{"formula": "Ni5Cu3", "sg": "Cmmm, orthorhombic", "xc": "EAM (force field)", "lowest Γ-point phonon frequency excluding acoustic modes (imaginary reported as negative) [cm⁻¹]": 129.2}
{"formula": "CuTiF6", "sg": "P-31c", "xc": "SevenNet-l3i5 (machine-learned potential)", "lowest Γ-point phonon frequency excluding acoustic modes (imaginary reported as negative) [cm⁻¹]": -116.2}
{"formula": "Hg4P2BrCl", "sg": "I-4", "xc": "MACE-MPA-0 (machine-learned potential)", "lowest Γ-point phonon frequency excluding acoustic modes (imaginary reported as negative) [cm⁻¹]": -41.02}
{"formula": "Ru2Sn3Pb", "sg": "Fmm2, orthorhombic", "xc": "PET-OMat-S (machine-learned potential)", "lowest Γ-point phonon frequency excluding acoustic modes (imaginary reported as negative) [cm⁻¹]": 75.61}
{"formula": "La2PdHgSb2O2", "sg": "P-4m2, tetragonal", "xc": "MACE-MPA-0 (machine-learned potential)", "lowest Γ-point phonon frequency excluding acoustic modes (imaginary reported as negative) [cm⁻¹]": 50.49}
{"formula": "SrBa4O5", "sg": "C2/m", "xc": "MACE-MPA-0 (machine-learned potential)", "lowest Γ-point phonon frequency excluding acoustic modes (imaginary reported as negative) [cm⁻¹]": 61.11}
{"formula": "ZrAuGa", "sg": "P6_3/mmc, hexagonal", "xc": "DFT (PBEsol)", "lowest Γ-point phonon frequency excluding acoustic modes (imaginary reported as negative) [cm⁻¹]": -59.34}
{"formula": "GaBPAs", "sg": "R3m, rhombohedral", "xc": "DFT (r2SCAN)", "lowest Γ-point phonon frequency excluding acoustic modes (imaginary reported as negative) [cm⁻¹]": 107.6}
{"formula": "Ca3HfTiMnO9", "sg": "P3m1, trigonal", "xc": "MACE-MPA-0 (machine-learned potential)", "lowest Γ-point phonon frequency excluding acoustic modes (imaginary reported as negative) [cm⁻¹]": -176.8}
{"formula": "LiBa2O6Br", "sg": "Fm-3m", "xc": "DFT (LDA)", "lowest Γ-point phonon frequency excluding acoustic modes (imaginary reported as negative) [cm⁻¹]": 138.6}
{"formula": "tin ditelluride", "sg": "P-3m1, trigonal", "xc": "PET-OMAD-S (machine-learned potential)", "lowest Γ-point phonon frequency excluding acoustic modes (imaginary reported as negative) [cm⁻¹]": 106.1}
{"formula": "Rh7Au2", "sg": "P-31m, trigonal", "xc": "DFT (PBEsol)", "lowest Γ-point phonon frequency excluding acoustic modes (imaginary reported as negative) [cm⁻¹]": 82.40}
{"formula": "cubic scandium nitride", "case": "(001) in-plane biaxial strain of -0.5%", "xc": "MACE-MPA-0 (machine-learned potential)", "lowest Γ-point phonon frequency excluding acoustic modes (imaginary reported as negative) [cm⁻¹]": 280.8}
{"formula": "MnFe14Al", "sg": "Cmmm, orthorhombic", "xc": "MACE-MPA-0 (machine-learned potential)", "lowest Γ-point phonon frequency excluding acoustic modes (imaginary reported as negative) [cm⁻¹]": 105.9}
{"formula": "Mo3NbC2N2", "sg": "R-3m, rhombohedral", "xc": "PET-MAD-S 1.6 (machine-learned potential)", "lowest Γ-point phonon frequency excluding acoustic modes (imaginary reported as negative) [cm⁻¹]": -64.79}
{"formula": "KVN2", "sg": "Fd-3m, cubic", "xc": "hybrid DFT (HSE06)", "lowest Γ-point phonon frequency excluding acoustic modes (imaginary reported as negative) [cm⁻¹]": -133.4}
{"formula": "Fr2AgBr6", "sg": "Fm-3m, cubic", "xc": "PET-MAD-S 1.6 (machine-learned potential)", "lowest Γ-point phonon frequency excluding acoustic modes (imaginary reported as negative) [cm⁻¹]": 15.11}
{"formula": "C8H28F6N2O4V2", "sg": "P-1, triclinic", "case": "pressure: 1 GPa", "xc": "PET-OMat-S+D3(BJ) (machine-learned potential)", "lowest Γ-point phonon frequency excluding acoustic modes (imaginary reported as negative) [cm⁻¹]": 39.94}
{"formula": "RbKBrI", "sg": "P4/mmm", "case": "+1.6% biaxial strain in the (110) plane", "xc": "DFT (PBEsol)", "lowest Γ-point phonon frequency excluding acoustic modes (imaginary reported as negative) [cm⁻¹]": 24.88, "mean high-frequency relative permittivity": 2.708, "orientationally averaged refractive index in the long-wavelength limit": 1.645}
{"formula": "FePd4Pt4", "sg": "C2/m, monoclinic", "xc": "EAM (force field)", "lowest Γ-point phonon frequency excluding acoustic modes (imaginary reported as negative) [cm⁻¹]": 69.98}
{"formula": "Fe7Co", "sg": "R-3m, rhombohedral", "xc": "SevenNet-0 (machine-learned potential)", "lowest Γ-point phonon frequency excluding acoustic modes (imaginary reported as negative) [cm⁻¹]": 107.7}
{"formula": "PbIn2Se2Te2", "sg": "I-4m2, tetragonal", "xc": "MACE-MPA-0 (machine-learned potential)", "lowest Γ-point phonon frequency excluding acoustic modes (imaginary reported as negative) [cm⁻¹]": -107.0}
{"formula": "Y2FeMoCSi2", "sg": "Cm, monoclinic", "xc": "PET-OMat-S (machine-learned potential)", "lowest Γ-point phonon frequency excluding acoustic modes (imaginary reported as negative) [cm⁻¹]": 139.6}
{"formula": "C2H3P", "sg": "Cmc2_1, orthorhombic", "case": "pressure: 4.5 GPa", "xc": "PBEsol+D3(BJ)", "lowest Γ-point phonon frequency excluding acoustic modes (imaginary reported as negative) [cm⁻¹]": 117.2}
{"formula": "Cr2HfVN4", "sg": "R3m, rhombohedral", "xc": "SevenNet-l3i5 (machine-learned potential)", "lowest Γ-point phonon frequency excluding acoustic modes (imaginary reported as negative) [cm⁻¹]": 76.97}
{"formula": "PbZnSnS3", "sg": "P3m1, trigonal", "xc": "PET-OMAD-S (machine-learned potential)", "lowest Γ-point phonon frequency excluding acoustic modes (imaginary reported as negative) [cm⁻¹]": 37.13}
{"formula": "Ag3VS3Te", "sg": "R3m, rhombohedral", "xc": "DFT (r2SCAN)", "lowest Γ-point phonon frequency excluding acoustic modes (imaginary reported as negative) [cm⁻¹]": 35.34}
{"formula": "PtCuGaMg", "sg": "F-43m, cubic", "xc": "hybrid DFT (HSE06)", "lowest Γ-point phonon frequency excluding acoustic modes (imaginary reported as negative) [cm⁻¹]": 92.62}
{"formula": "CuRuFeAl", "sg": "F-43m", "xc": "DFT (PBEsol)", "lowest Γ-point phonon frequency excluding acoustic modes (imaginary reported as negative) [cm⁻¹]": 194.3}
{"formula": "ZrPd5Ga", "sg": "P4/mmm, tetragonal", "xc": "hybrid DFT (HSE06)", "lowest Γ-point phonon frequency excluding acoustic modes (imaginary reported as negative) [cm⁻¹]": 103.0}
{"formula": "Au4In", "sg": "I4/m, tetragonal", "xc": "hybrid DFT (HSE06)", "lowest Γ-point phonon frequency excluding acoustic modes (imaginary reported as negative) [cm⁻¹]": 54.96}
{"formula": "C10H20MgO12", "sg": "P-1", "case": "at 1.5 GPa", "xc": "PET-OMat-S+D3(BJ) (machine-learned potential)", "lowest Γ-point phonon frequency excluding acoustic modes (imaginary reported as negative) [cm⁻¹]": 59.79}